crystal	case	functional	remark	result
surface reaction SiH4(ads) + Br(ads) → SiH3(ads) + HBr(ads) on Mo(111)	-	r2SCAN+rVV10//rev-vdW-DF2	not checked against measurements	ΔE of reaction with adsorbates at infinite separation 0.71 eV
bare Ru(0001) surface	reaction [C2H3O2]* + Ru(cymene)(chd) → [C2H3O2]Ru(cymene)* + chd (Ru(cymene)(chd) = (1,3-cyclohexadiene)(p-cymene)ruthenium) at a full inhibitor layer of acetic acid (bound by AcOH → C2H3O2* + ½ H2; 7.6 per nm²), supercell area of 1.57 nm²	optB88-vdW//r2SCAN+rVV10	not checked against measurements; a spectator ligand has slipped on or left its metal	ΔE_rxn (separated reactants → separated products) 2.64 eV
dissociation of adsorbed TiNBr2 into adsorbed TiBr2 and adsorbed N on the N/Ti-terminated (100) surface of TiN	-	RPBE//rev-vdW-DF2	this method puts whole depositions too far uphill	ΔE of reaction with adsorbates at infinite separation 2.87 eV
otherwise H-covered GaN(0001), strained by +3.0% in its plane	reaction CH3* + H* → CH4(g) (recombinative desorption) at two neighbouring top atoms (Ga-CH3 and Ga-H), H on three top atoms in four, 1.11 nm² cell	HSE06-D3(BJ)//r2SCAN+rVV10	not checked against measurements	reaction energy ΔE_r to the isolated products 2.20 eV; pre-desorption reaction energy (to adsorbed products) 1.86 eV; E_des (product) 0.33 eV
SiH2Cl2* → SiH2Cl* + Cl* on Si-terminated C54-TiSi2(111) with preadsorbed N(CH3)2 at 3.7 nm⁻²	A = 1.36 nm²	optB88-vdW//rev-vdW-DF2	not checked against measurements; an adsorbed state may be short-lived; it may split as it lands; the layer rearranges into a higher form than its reference, and a lower one may exist	ΔE of reaction with adsorbates at infinite separation -0.10 eV
clean Si(001)-(2×1)	reaction SiHCl3(g) → SiCl3* + H* (dissociative adsorption; SiCl3 goes to the Ge atom and H to the Si atom) at neighbouring atoms of two dimers in one row (bare Si and bare Ge), surface supercell of 2.36 nm²	r2SCAN+rVV10	not checked against measurements; the path was followed in a higher electronic state	reaction energy with the separated reactants as the zero of energy, to the product -2.05 eV
the reaction CpH* → (Cp)* + H* on W(110)	-	r2SCAN+rVV10//rev-vdW-DF2	not checked against measurements	ΔE of reaction with adsorbates at infinite separation -0.75 eV
dissociation of adsorbed Al(CH3CH(CH2)CH3)F into adsorbed AlF and CH3CH(CH2)CH3 on Al-terminated Al3Ta(110)	-	RPBE//rev-vdW-DF2	this method puts whole depositions too far uphill	ΔE of reaction with adsorbates at infinite separation 0.60 eV
reaction Co(iPr-dad)2* → Co(CH3CH(CH3)NCHCNCH(CH3)CH3)(iPr-dad)* + H* on Si-terminated CoSi2(111)	iPr-dad: 1,4-diisopropyl-1,4-diazabutadiene	rev-vdW-DF2	this method puts whole depositions too far uphill; close to its periodic image, so may depend on the cell's size	ΔE of reaction with adsorbates at infinite separation -2.63 eV
otherwise clean Si(001)-2x1, the first atom's dimer partner being one Ga atom	reaction Cl* + H* → HCl(g) (recombinative desorption) at neighbouring atoms of two dimers in one row (Si-Cl and Si-H), surface supercell of 2.36 nm²	HSE06-D3(BJ)//r2SCAN+rVV10	not checked against measurements	reaction energy ΔE_r to the isolated products 2.83 eV; pre-desorption reaction energy (to adsorbed products) 2.38 eV; E_des (product) 0.45 eV
fluorinated anatase TiO2(001), with 4.7 terminal F per nm²	etch step *TiF + *O + HF(g) + H2O(g) → *TiF-F + *O-H + H2O(g) (HF splitting its H-F bond over TiF and O, with H2O as the proton's relay), cell area 1.28 nm²	r2SCAN+rVV10	not checked against measurements	ΔE_rxn (separated reactants → separated products) -1.06 eV; reaction energy from the separated reactants to the adsorbed products, before desorption -1.82 eV; reaction energy of the product desorption step 0.76 eV
otherwise H-terminated Si(001)-(2×1)	reaction SiH3* → SiH* + H2(g) (elimination from an adsorbed fragment; the group's H leaves with one of its own H atoms) at the two atoms of one dimer (Si-SiH3 and Si-H), surface supercell of 2.36 nm²	RPBE//r2SCAN+rVV10	not checked against measurements	reaction energy ΔE_r to the isolated products 1.84 eV; pre-desorption reaction energy (to adsorbed products) 1.87 eV; E_des (product) -0.03 eV
α-cristobalite SiO2(101) with single silanols (one OH per surface Si) at 4.9 per nm²	reaction O-SiH2(NEt2)* + H → O-SiH2* + HNEt2 (ligand's removal by a hydrogen atom; following O-H* + SiH2(NEt2)2 → O-SiH2(NEt2)* + HNEt2; the grafted Si is bonded to one O of the surface), surface supercell of 1.63 nm²	r2SCAN+rVV10	not checked against measurements	ΔE_rxn from the separated reactants to the separated products 0.29 eV
amorphous HfO2 with 6.7 OH/nm²	reaction O-H* + HfCp(NMe2)3 → O-Hf(C5H5)(NMe2)2* + HNMe2 (HfCp(NMe2)3 = (cyclopentadienyl)tris(dimethylamido)hafnium) at a full inhibitor layer of CF3COOH (bound by CF3COOH + OH* → C2O2F3* + H2O; 4.2 per nm²), supercell area of 1.19 nm²	rev-vdW-DF2//r2SCAN+rVV10	not checked against measurements; a surface atom is drawn up, over an unknown barrier; one patch of a glass that a learned potential made	final-state energy with products adsorbed, relative to reactants at infinite separation -0.14 eV; ΔE_rxn (separated reactants → separated products) 0.26 eV
the reaction cyclo[C(CHC)CCHCHCH]* → cyclo[C(CHC)CCCHCH]* + H* on Rh(211)	-	r2SCAN+rVV10//rev-vdW-DF2	not checked against measurements; the slab's lower magnetic state isn't used	ΔE of reaction with adsorbates at infinite separation 0.11 eV
surface reaction PH2_ads → PH_ads + H_ads on single-crystal Co(0001)	-	rev-vdW-DF2	not checked against measurements	ΔE of reaction with adsorbates at infinite separation -0.49 eV